r²SCAN run on Y₂C₃ (space group #220), after r2SCAN structural relaxation finished: average carrier speed at the Fermi level = 2.12 ×10⁵ m/s
LAK run on Hf2PdH2 (space group I4/mmm), r2SCAN structure finished: average carrier speed at the Fermi level = 4.55 ×10⁵ m/s
r²SCAN run on La₃TlC (space group #221), after r2SCAN structural relaxation finished: average carrier speed at the Fermi level = 3.34 ×10⁵ m/s
HSE06 run on NaCl-type LuBi, after r2SCAN structural relaxation (remark: without dispersion, so weakly bound layers or chains may lie too far apart) finished: average carrier speed at the Fermi level = 7.68 ×10⁵ m/s